Computed values

YPtGe2 (Immm) / r²SCAN + spin-orbit coupling (remark: The undoped crystal's own electrons and holes change the coefficient by 10 μV/K or more up to 10²¹ per cm³ at 300 K, up to 10²¹ at 600 K and up to 10²¹ at 900 K, and the second set's often at heavier doping and lower temperature too. Those values hang on the overlap, and on giving electrons and holes the same relaxation time. HSE06 gives these bands no gap) / undoped Seebeck coefficient (300 K): 3 μV/K / undoped Seebeck coefficient (600 K): 5 μV/K / undoped Seebeck coefficient (900 K): 8 μV/K
CeEr$_3$S$_6$ (P2$_1$/m), at 300 K / DFT-r2SCAN / cubic forces at classical thermal displacements percent of harmonic: 17 / four phonon percent of heat carrying phonons scattering: 4 / tunnelling percent of conductivity: 6
LiAlSi (F$\bar{4}$3m), CB electrons / r²SCAN + spin-orbit coupling (remark: The undoped crystal's own electrons and holes change the coefficient by 10 μV/K or more up to 10¹⁹ per cm³ at 600 K and up to 10²⁰ at 900 K, and the second set's often at heavier doping and lower temperature too. Those values, of which some even have their sign reversed, hang on the gap, and on giving electrons and holes the same relaxation time. r2SCAN usually makes a gap too narrow. HSE06 gives these bands a gap of 0.47 eV) / highest power factor over relaxation time (300 K): 7.8 ×10¹⁰ W/(m K² s) / highest power factor over relaxation time (600 K): 21 ×10¹⁰ W/(m K² s) / highest power factor over relaxation time (900 K): 47 ×10¹⁰ W/(m K² s)
SrHfV2O8 (C2/m), holes / HSE06 + spin-orbit coupling / Seebeck coefficient at 600 K (doping 1e+18 per cm³): 730 μV/K / Seebeck coefficient at 600 K (doping 1e+19 per cm³): 531 μV/K / Seebeck coefficient at 600 K (doping 1e+20 per cm³): 336 μV/K / Seebeck coefficient at 600 K (doping 1e+21 per cm³): 158 μV/K
NaBaIrH$_6$ (F$\bar{4}$3m) / DFT-r2SCAN / largest Pockels coefficient: 4.07 pm/V / largest n3r: 26.3 pm/V / largest n3r over the permittivity along the field: 2.84 pm/V / refractive index: 1.864
BaZnGe (P6$_3$/mmc) / DFT-r2SCAN / vibrational free energy (50 K): 20 meV/atom / vibrational free energy (100 K): 13 meV/atom / vibrational free energy (200 K): -14 meV/atom / vibrational free energy (298 K): -53 meV/atom / vibrational free energy (600 K): -217 meV/atom / vibrational free energy (1000 K): -494 meV/atom
skutterudite cobalt triarsenide (Im$\bar{3}$) / HSE06 + spin-orbit coupling / undoped carriers of each sign (600 K): 2e+17 per cm³ / undoped carriers of each sign (900 K): 2.5e+18 per cm³
SrLaCuTeS$_2$ (Cmcm) / r²SCAN+rVV10 and r²SCAN / electron Frohlich coupling: 1.97 / electron polaron binding: 54 meV / electron polaron mass: 1.3 m_e / hole Frohlich coupling: 2.08 / hole polaron binding: 57 meV / hole polaron mass: 1.3 m_e
CaPdTe (P6$_3$/mmc) / r²SCAN + spin-orbit coupling (remark: The undoped crystal's own electrons and holes change the coefficient by 10 μV/K or more up to 10¹⁸ per cm³ at 300 K, up to 10¹⁹ at 600 K and up to 10²⁰ at 900 K, and the second set's often at heavier doping and lower temperature too. Those values hang on the gap, and on giving electrons and holes the same relaxation time. r2SCAN usually makes a gap too narrow. HSE06 gives these bands a gap of 0.14 eV) / undoped Seebeck coefficient (a, 300 K): -37 μV/K / undoped Seebeck coefficient (a, 600 K): 38 μV/K / undoped Seebeck coefficient (a, 900 K): 70 μV/K / undoped Seebeck coefficient (c, 300 K): 16 μV/K / undoped Seebeck coefficient (c, 600 K): -91 μV/K / undoped Seebeck coefficient (c, 900 K): -132 μV/K
LiMoO$_2$ (R$\bar{3}$m) / r²SCAN+U / vibrational free energy (50 K): 64 meV/atom / vibrational free energy (100 K): 62 meV/atom / vibrational free energy (200 K): 54 meV/atom / vibrational free energy (298 K): 39 meV/atom / vibrational free energy (600 K): -45 meV/atom / vibrational free energy (1000 K): -213 meV/atom
BaCaGeS4 (No. 11), holes / r²SCAN + spin-orbit coupling / Seebeck coefficient at 900 K (doping 1e+18 per cm³): 703 μV/K / Seebeck coefficient at 900 K (doping 1e+19 per cm³): 504 μV/K / Seebeck coefficient at 900 K (doping 1e+20 per cm³): 307 μV/K / Seebeck coefficient at 900 K (doping 1e+21 per cm³): 121 μV/K
LiDySe$_2$ (R$\bar{3}$m) / DFT-r2SCAN / electronic permittivity: 6.09 / ionic permittivity: 13.1 / refractive index: 2.47 / birefringence: 0.230 / reflectance below the gap: 0.179 / electronic polarisability: 13.9 Å³ per formula unit